Simulation summary

* an isolated pair of neutral Be and Mn atoms, lowest electronic state found: scalar-relativistic r²SCAN energy of the next electron configuration found above the lowest (1.5 Å apart) 0.85 eV, energy of the next electron configuration found above the lowest (1.6 Å apart) 0.60 eV, energy of the next electron configuration found above the lowest (1.8 Å apart) 0.07 eV, energy of the next electron configuration found above the lowest (2 Å apart) 0.50 eV, energy of the next electron configuration found above the lowest (2.2 Å apart) 0.34 eV
* clean (100)-oriented TiN surface, reaction RuO4 → RuO4* (between the inhibitors) at a full inhibitor layer of benzotriazole (bound by benzotriazole → C6H4N3* + ½ H2; 5.0 per nm²), less one molecule per cell,, A = 1.78 nm², P = 10 Pa: transition-state theory on rev-vdW-DF2//r²SCAN+rVV10 (remark: not checked against measurements; from a constrained structure, not a true saddle; the adsorbed precursor is ionized, so this holds only at about one per cell; the top may be a constrained point on the way into the layer; with estimated vibrations) log10 of the net rate per site in s⁻¹, ignoring competing reactions (150 °C) -6.8, log10 of the net rate per site in s⁻¹, ignoring competing reactions (250 °C) -5.4, log10 of the net rate per site in s⁻¹, ignoring competing reactions (350 °C) -4.4
* RuAl(110) (clean surface), surface Ru atom (bonded to 6 Al and 4 Ru, and to I of the adsorbate; 0.1 Å above the adsorbate-free surface's top heavy atom; one of 2 alike) beside intact adsorbed SiH2I2, surface coverage 1.00 nm⁻²: RPBE ΔSCF on r²SCAN+rVV10 geometries (remark: its lab check passed, but had no case like this; its calibration, in a metal, may not carry over; at best metastable, as a reacted form is lower) core-level Ru 3d5/2 binding energy (from the Fermi level, calibrated to one measured line) 278.81 eV
* amorphous In-Ga-Zn oxide (In:Ga:Zn = 2:1:2), O atom (of a hydroxyl; neighbours Ga at 1.91 Å (which has 4 O), Zn at 2.08 Å (5 O), In at 2.57 Å (6 O); H at 0.997 Å; 1.0 Å from the defect) at interstitial H (charge +1; as a hydroxyl; nearest metals Ga at 2.3 Å, Ga at 2.5 Å, Zn at 2.7 Å, Ga at 3.3 Å and In at 3.3 Å): LAK ΔSCF on r²SCAN geometries (remark: a learned potential made the glass; includes a lasting rearrangement of the glass; without the cell's charged background, about 0.2 eV higher per unit of positive charge) core-level O 1s binding-energy shift (relative to its element's mean in the defect-free film) 1.72 eV
* perovskite SrTiO3 with 5 Ti replaced by Hf in a supercell of 8 formula units, SG P1, 1 SQS cell, unstressed: PBEsol (remark: not checked against measurements) computed band gap 2.75 eV
* wurtzite-structure AlN containing 12.5 at.% zinc and 12.5 at.% germanium relative to total cations, fully relaxed Al36Zn6Ge6N48 supercell, one special quasi-random structure: r²SCAN+rVV10 density 4.018 g/cm³, effective polar phonon frequency (perpendicular to c) 627 cm-1, effective polar phonon frequency (along c) 587 cm-1
* gas-phase DEA channel SiF(NH2)2 + e⁻ → SiF(NH2) + NH2⁻: B2GP-PLYP-D3(BJ)//ωB97X-D3(BJ) (remark: not checked against measurements) thermochemical threshold energy at 0 K 1.86 eV
* Bi at the coincidence interface of Cu(111) with bcc Ta(110), one solute atom per 0.78 nm², matched at 14:10 surface cells, rotated by 10.2°, Ta strained by 3.1% and -2.7%: r²SCAN (remark: this method missed its lab check; an idealized interface, with no sites tried inside the Ta; the conductor would break within itself first) Rice-Wang change in the work of separation per solute atom (negative if embrittling) (solute on the Cu fracture surface) -2.12 eV, change in the work of separation per area (solute on the Cu fracture surface) -0.44 J/m²
* AlH3(N(CH3)3) adsorbed on Al/Co-terminated CoAl(110): optB88-vdW//rev-vdW-DF2 (remark: the same calculation in rev-vdW-DF2 missed its lab check) adsorption energy (negative if bound) -3.29 eV, formation energy (against Al(s), CH4(g), NH3(g) and H2(g)) -0.90 eV
* Sn substituting for Ta in amorphous Ru50Ta50, mean of the per-site values: r²SCAN (remark: this method missed its lab check; a learned potential made the glass; only 2 sites gave a value; sites were chosen for an easy hop of the host's atom) activation energy of the vacancy hop relative to Ta's own (barrier difference less binding) -0.75 eV
* clean Ru(0001), reaction MoO2Cl2 → MoOCl2* + O* at a full inhibitor layer of acetic acid (bound by AcOH → C2H3O2* + ½ H2; 7.6 per nm²), simulation cell cross-section 1.57 nm²: optB88-vdW//r²SCAN+rVV10 (remark: not checked against measurements; the inhibitors move aside, over an unknown barrier) transition-state energy (relative to the separated reactants) 1.89 eV, shift of the transition-state energy by the inhibitor (inhibited less uninhibited surface, each at its best site) 4.36 eV, reaction energy (from the separated reactants to the adsorbed products) 1.32 eV
* molecule of O2 occupying an interstice in an amorphous oxide of In and Zn in the atomic ratio 1:5, at a site beside a void where it rests at charge 0 as a triplet O2 molecule, with O bonded to In at 2.62 Å, and O bonded to Zn at 2.44 Å, Fermi level at the conduction band minimum, against O2 gas: r²SCAN (remark: a learned potential made the glass; not checked against measurements, and a related check on crystals missed; without dispersion; one site in one model) formation energy (charge 0) 0.58 eV
* underdense amorphous InGaZnO4 of density 5.53 g/cm³, H atom (neighbours In at 1.72 Å (which has 4 O); nearest O at 2.46 and 2.97 Å) at interstitial H (charge -1; as H on metal; nearest metals In at 1.7 Å, Zn at 2.7 Å, In at 2.7 Å, Zn at 3.9 Å and Ga at 3.9 Å): r²SCAN (remark: such values missed their lab check, which had only other elements; a learned potential made the glass; usually not the lowest form at this charge; includes a lasting rearrangement of the glass) quadrupole coupling C_Q of ²H 0.056 MHz, field-gradient asymmetry η 0.06
* the reaction CHOH* → CH* + OH* on Ir(111): optB88-vdW//rev-vdW-DF2 (remark: not checked against measurements) reaction energy (each species adsorbed separately) -0.25 eV
* reaction C2* → 2 C* on Al-terminated θ-CuAl2(001): harmonic transition-state theory on r²SCAN+rVV10//rev-vdW-DF2 (remark: the same calculation in rev-vdW-DF2 missed its lab check on barriers; the saddle has no imaginary mode on a rigid slab) log10 of the forward rate constant in s⁻¹ (200 °C) -8.1, log10 of the forward rate constant in s⁻¹ (300 °C) -4.3, log10 of the forward rate constant in s⁻¹ (400 °C) -1.7, log10 of the backward rate constant in s⁻¹ (300 °C, per site at unit coverages) -1.7
* rutile TiO2 supercell of 16 formula units with 1 Ti replaced by Be and another 1 Be added interstitially, most stable of the configurations tested, unstressed C2/m structure: r²SCAN+rVV10 (remark: not checked against measurements; the rutile cell is partly reconstructed; the rutile cell can't hold a distortion that may lower it) mean bond length of Ti 1.947 Å, shortest bond of Ti 1.832 Å, effective coordination number of Ti 5.8, largest displacement of Ti from its ideal site 0.27 Å, mean bond length of Be 1.638 Å, shortest bond of Be 1.591 Å